Computed values

GGA-PBEsol gives VFeCoRh (Pmmm) a Poisson's ratio (Hill average) of 0.250, a longitudinal speed of sound in a polycrystal of 6.756 km/s, a transverse speed of sound in a polycrystal of 3.899 km/s and an elastic Debye temperature of 569.4 K.

GAM predicts that LiNbRuGe (F-43m) (on the lattice of LiNbRuSi) has a Poisson's ratio (Hill average) of 0.289, a longitudinal speed of sound in a polycrystal of 6.448 km/s, a transverse speed of sound in a polycrystal of 3.512 km/s and an elastic Debye temperature of 493.4 K.

AM05 gives Ca₃ZnO (Pm-3m) a Poisson's ratio (Hill average) of 0.217, a longitudinal speed of sound in a polycrystal of 5.806 km/s, a transverse speed of sound in a polycrystal of 3.490 km/s and an elastic Debye temperature of 412.0 K.

GGA-PBEsol predicts that Ca6Sc2O (Fm-3m) has a Poisson's ratio (Hill average) of 0.353.

GGA-PBEsol gives Cr2NiAu (P4/mmm) a Poisson's ratio (Hill average) of 0.257, a longitudinal speed of sound in a polycrystal of 5.260 km/s, a transverse speed of sound in a polycrystal of 3.008 km/s and an elastic Debye temperature of 425.4 K.

LDA predicts that YGaBr₆ (Fm-3m) has a Poisson's ratio (Hill average) of 0.299, a longitudinal speed of sound in a polycrystal of 4.072 km/s, a transverse speed of sound in a polycrystal of 2.179 km/s and an elastic Debye temperature of 220.6 K.

GGA-PBEsol predicts that Rb₂MnI₆ (Fm-3m) has a Poisson's ratio (Hill average) of 0.349, a longitudinal speed of sound in a polycrystal of 2.001 km/s, a transverse speed of sound in a polycrystal of 0.963 km/s and an elastic Debye temperature of 96.31 K.

GGA-PBEsol gives Sn₃ZrO (Pm-3m) a Poisson's ratio (Hill average) of 0.355, a longitudinal speed of sound in a polycrystal of 4.199 km/s, a transverse speed of sound in a polycrystal of 1.989 km/s and an elastic Debye temperature of 245.5 K.